We ran GFN1-xTB (tight binding) on ordered Ge$_{0.2}$Si$_{0.8}$C in #160 (under 10 GPa pressure) and found that its average volume per atom is 11 Å3/atom.
We ran AM05 on Mn$_3$NiSb$_3$As$_5$ in #6 (remark: not the ground state) and found that its density of states within about 0.4 eV of the Fermi energy is 0.611 states/eV per atom, its degree of spin polarisation around E$_F$ is -38.16 % and its maximum local spin moment is 1.165 μ_B.
When InAl3N4 in Cm (+0.5% uniaxial strain along [001]) is calculated with PBEsol, the unit-cell parameter a is 11.78 Å, the lattice parameter b is 3.201 Å, the c is 5.602 Å, the density is 4.482 g cm⁻³, the average nearest-neighbor distance ⟨d$_{NN}$⟩ is 1.921 Å and the shortest N–neighbor distance in the first coordination shell is 1.862 Å.
When SnTiSi2O8 in I-4m2 is calculated with PBE, the average volume per atom is 11 Å3/atom.
We ran HSE06 on SnHfTe2Se2 in C2, monoclinic (uniaxial strain ε = -1.5% along [100]) and found that its calculated lowest direct band-gap energy E$_{dir}$ is 1.025 eV.
When intermetallic Fe$_2$Co$_3$Ga in #123 (+1.5% (100) biaxial strain) is calculated with PBE, the magnetic moment per atom is 1.6 μB per atom.
When intermetallic W$_6$PtAl in #200 is calculated with EAM (force field) (remark: without LO-TO splitting), the maximum zone-center phonon frequency (no LO-TO splitting) is 287 1/cm.
We ran r2SCAN on LiCrOF$_3$ in #4 and found that its magnetic moment per atom is 0.3 μB per atom.